* trigonal Zr4Si2CN in P-3m1, -0.75% biaxial strain parallel to (0001): DFT (r2SCAN) density of states within about 0.2 eV of the Fermi level 0.347 states/eV per atom, energy relative to the unstrained cell 1.379 meV/atom, mean in-plane stress, positive in tension -1.943 GPa
* Sr2FeAgO6 in R-3: MVS density of states within about 0.2 eV of the Fermi level 0.330 states/eV per atom, spin polarisation near the Fermi level -23.40 %, largest spin moment on one atom 2.961 μB
* VPtS3Te in P3m1, on the lattice of SnPtS3Te: r2SCAN+rVV10 density of states within about 0.2 eV of the Fermi level 0.392 states/eV per atom, spin polarisation near the Fermi level 80.17 %, largest spin moment on one atom 1.572 μB
* orthorhombic Al3PtNb2 in Cmmm: WC density of states within about 0.2 eV of the Fermi level 0.345 states/eV per atom
* tetragonal SnZn2Hf3 in P4/mmm: PBEsol+SOC density of states within about 0.2 eV of the Fermi level 0.727 states/eV per atom
* Ca2PbSb2 in Immm: r2SCAN+SOC density of states within about 0.2 eV of the Fermi level 0.343 states/eV per atom
* tetragonal tungsten monosulfide (WS) in I41md: WC density of states within about 0.2 eV of the Fermi level 0.686 states/eV per atom, mean Fermi velocity 4.334 10⁵ m/s
* cubic InScYMg in F-43m: DFT (PBEsol) density of states within about 0.2 eV of the Fermi level 0.780 states/eV per atom, mean Fermi velocity 2.572 10⁵ m/s, shear modulus (Hill average) 31.79 GPa, Young's modulus (Hill average) 81.24 GPa, elastic constant C11 75.65 GPa, elastic constant C12 53.48 GPa
* rhombohedral CuPtBa2 in R3m: optPBE-vdW density of states within about 0.2 eV of the Fermi level 0.889 states/eV per atom, mean Fermi velocity 3.210 10⁵ m/s
* trigonal Au2ZrLaGe2 in P-3m1: optPBE-vdW density of states within about 0.2 eV of the Fermi level 0.628 states/eV per atom
* Nb2C in Pnnm: DFT (PBEsol) density of states within about 0.2 eV of the Fermi level 0.461 states/eV per atom, Drude plasma energy (mean over directions) 4.080 eV, resistivity times mean free path, ρλ (mean over directions) 13.47 10⁻¹⁶ Ω m²
* orthorhombic GaZr3 in Pmmn: LDA (VWN) density of states within about 0.2 eV of the Fermi level 1.002 states/eV per atom
* Ti2As in P-62m: DFT (PBEsol) (remark: doubtful: the average over energy may be far from the value at the Fermi level itself, and can even change the other way) density of states within about 0.2 eV of the Fermi level 1.150 states/eV per atom
* trigonal Bi3Sb2Se in P-3m1: DFT (PBEsol) density of states within about 0.2 eV of the Fermi level 0.567 states/eV per atom, shear modulus (Hill average) 16.90 GPa, Young's modulus (Hill average) 46.30 GPa, elastic constant C11 88.69 GPa, elastic constant C12 47.32 GPa, elastic constant C13 52.67 GPa
* NbTaMo4 in Cmmm: r2SCAN+rVV10 density of states within about 0.2 eV of the Fermi level 0.407 states/eV per atom
* monoclinic AuPdO2 in C2/m: SG4 density of states within about 0.2 eV of the Fermi level 0.285 states/eV per atom